Computed values

V_O–H complex near the a-HfO$_2$/a-InGaZn$_4$O$_7$ interface, depth in a-InGaZn$_4$O$_7$ = 0.6 Å, relative to interface 1 | TASK (remark: one site in one model; the glass itself may hold the carrier; the passivant doesn't stay bonded at the defect; a nearby site is lower; a lower state of another sort isn't counted; includes a wider rearrangement of the stack; its depth differs with its charge; the same calculation in HSE06 missed its lab check) | transition level above valence band of amorphous InGaZn4O7 (+3/+1): 2.07 eV
V_O defect in the interface region of a-Al$_2$O$_3$ on a-InGaZn$_4$O$_7$, depth in a-Al$_2$O$_3$ = 0.7 Å, relative to interface 1 | TASK (remark: one site in one model; a metastable level in HSE06; includes a wider rearrangement of the stack; the same calculation in HSE06 missed its lab check) | transition level above valence band of amorphous InGaZn4O7 (+1/0): 1.77 eV